DFT results

Within r2SCAN meta-GGA, rhombohedral NaBi2TaO6 [R3, No. 146] (ε_biax = +3% in the (10-10) plane, all other strains zero) is found to have an ε(0) of 27.5.